Computed values

compound; case; theory; remark; initial-state O 1s binding-energy shift (relative to its element's mean in the defect-free film) [eV]; initial-state O 1s binding-energy shift (relative to the same atom without the defect) [eV]
In-Ga-Zn oxide (amorphous, 4:2:3 metal atomic ratio); "O atom (bonded to 2 Ga and 1 Zn; 3.67 Å from the defect) at interstitial H (charge +1; as a hydroxyl; nearest metals Zn at 2.4 Å, Zn at 2.5 Å, Ga at 2.6 Å, In at 2.7 Å and In at 2.8 Å)"; r2SCAN; "not checked against measurements; a learned potential made the glass; without the cell's charged background, about 0.2 eV higher per unit of positive charge; with the core hole its sign may differ"; -0.11; 0.04